DFT results

OH-terminated α-cristobalite SiO₂(101) with 4.9 single Si-OH groups per nm², band of the rock of CH3 bonded to Si (mixed with the antisymmetric Si-C stretch of CH3 bonded to Si; the 4th highest in wavenumber of 4 such; one mode per cell) at the reacting site after the step O-H* + SiMe3Cl → O-SiMe2Cl* + CH4, A_cell = 1.6 nm²
functional: rev-vdW-DF2
remark: not checked against measurements; the product may have lower forms
IR intensity per cell with the field normal to the surface: 1.6 km/mol

splitting of surface-bound MoO₂Br₂ into adsorbed MoO₂Br and one bromine adatom on the silicon-terminated (110) face of Mo₃Si precovered with 5.9 iodine atoms per square nanometer, lateral cell area: 1.35 nm²
functional: RPBE//rev-vdW-DF2
remark: the layer rearranges into a higher form than its reference, and a lower one may exist; the barrier may be far too high, as the path may not begin at the reactant's lowest pose; only an estimate, as no saddle converged; the reactant is unbound in this method, so this means little
Ea from the adsorbed reactant: 0.38 eV